[HSE06] a-Hf0.5Zr0.5O2/a-SiO2 interface with a nearby oxygen vacancy, 5.6 Å from interface 1 in a-Hf0.5Zr0.5O2, coordinated by 3 Zr (remark: one site in one model; the glass itself may hold the carrier; not converged with the cell's size; this method missed its lab check): thermodynamic charge-state transition energy (0/-1) measured from the valence band top of amorphous Hf0.5Zr0.5O2 = 4.64 eV, trap level (0/-1) below E_C of a-Hf0.5Zr0.5O2 = 0.67 eV, thermodynamic charge-state transition energy (0/-1) measured from the valence band top of amorphous SiO2 = 5.32 eV, trap level (0/-1) below E_C of a-SiO2 = 2.15 eV, thermodynamic charge-state transition energy (-1/-2) measured from the valence band top of amorphous Hf0.5Zr0.5O2 = 4.77 eV, trap level (-1/-2) below E_C of a-Hf0.5Zr0.5O2 = 0.54 eV